Calculated properties

Calculations on MoCl5 adsorbed on a full inhibitor layer of trimethoxy(phenyl)silane (bound by SiPh(OMe)3 + H* → SiC8H11O2* + CH4O; 1.8 per nm²), less one molecule per cell, on OH-terminated amorphous Al2O3 (7.2 OH nm⁻²) (lateral cell area: 1.11 nm²) with r2SCAN+rVV10 (remark: one patch of a glass that a learned potential made; the slab has a lower form) yield a nearest-neighbour distance from the molecule's Cl to surface Al of 2.65 Å, a nearest-neighbour distance from the molecule's Mo to surface O of 2.15 Å, a Δz of the precursor's Mo from the undisturbed layer's top heavy atom, positive above it of -0.5 Å and a total Bader charge of the adsorbed molecule of -0.17 e.